First-principles data

rev-vdW-DF2//r²SCAN+rVV10 predicts that the reaction HfCp(NMe2)3 → Hf(C5H5)(NMe2)2* + NMe2* (HfCp(NMe2)3 = (cyclopentadienyl)tris(dimethylamido)hafnium) on bare copper(111) (lateral cell area: 0.88 nm²) (remark: not checked against measurements) has an energy change of reaction from isolated reactants to adsorbed products of -0.75 eV.
r²SCAN+rVV10//rev-vdW-DF2 gives the surface reaction CH$_{2}$C_ads → CHC_ads + H_ads on CoAl(110), Al/Co termination (remark: not checked against measurements; the slab's lower magnetic state isn't used) a reaction energy E$_{rxn}$, non-interacting separate adsorbates of -0.06 eV.